First-principles data

| Compound | System | Method | Remark | E_vac − E_VBM [eV] |
|---|---|---|---|---|
| tin(IV) selenide | 2D sheet, +1.5% biaxial strain in its plane | HSE06 hybrid DFT | - | 6.63 |
| InScSe3 (indium scandium selenide) | 2D sheet | HSEsol | doubtful | 6.49 |
| ZrSnS4 (zirconium tin sulfide) | 2D sheet | rev-vdW-DF2 | - | 6.71 |
| Mo2SSe3 | sheet | HSEsol | doubtful | 5.77 |
| SnCdSe2 | sheet | DFT (PBE) | doubtful | 4.78 |
| In6Se5S | 2D sheet | SCAN | doubtful | 6.25 |
| HfSn2SSe5 | 2D sheet, -1.5% biaxial strain in its plane | DFT-LDA | - | 5.83 |
| Cd3Pb2SiCl18 | sheet, on the lattice of Zn3Pb2SiCl18 | r2SCAN meta-GGA | - | 7.97 |
| BiSb5S9 | 2D sheet | DFT (PBE) | - | 5.87 |
| GeBi2Te4 | 2D sheet, +0.5% biaxial strain in its plane | DFT (PBEsol) | doubtful | 4.65 |
| BiSbBr6 | 2D sheet | DFT (PBE) | - | 6.70 |
| SnSO4 | sheet, +0.5% biaxial strain in its plane | DFT (PBEsol) | - | 7.97 |
| In2TeSe | 2D sheet, +1% biaxial strain in its plane | DFT (PBEsol) | - | 5.23 |
| ScAsSe2Te | 2D sheet, on the lattice of ScSbSe2Te | r2SCAN meta-GGA | doubtful | 5.16 |
| SnBiSbTe4 | 2D sheet, +2% biaxial strain in its plane | HSE06@PBE | - | 5.20 |
| stannous oxide | 2D sheet, +2.4% biaxial strain in its plane | DFT (PBE) | - | 5.34 |